DFT results

Q: What does DD-RSH-CAM give for Fe on Al's site in YAG (Y3Al5O12) (Ia-3d) (on the 24d site with 4 O neighbours at a mean 1.77 Å)?
A: The minimum Fe–O interatomic distance in charge state +3 is 1.84 Å, the Fe off-site displacement, q = +3 is 0.23 Å, the minimum Fe–O interatomic distance in charge state +1 is 1.82 Å, the Fe off-site displacement, q = +1 is 0.18 Å, the minimum Fe–O interatomic distance in charge state 0 is 1.86 Å and the Fe off-site displacement, q = 0 is 0.00 Å.

Task: estimate the DD-RSH-CAM result for Zn-site Fe in ordered Mg0.5Zn0.5O (Pmc21, #26) (ordered alloy).
Answer: minimum Fe–O interatomic distance in charge state +3 1.89 Å, Fe off-site displacement, q = +3 0.01 Å, minimum Fe–O interatomic distance in charge state +1 1.88 Å, Fe off-site displacement, q = +1 0.00 Å, minimum Fe–O interatomic distance in charge state 0 2.01 Å and Fe off-site displacement, q = 0 0.04 Å